First-principles data

CuAu-ordered GaAlAs₂, ε_biax = -3% in the (110) plane
functional: PBE
remark: doubtful
static dielectric constant ε0: 13.6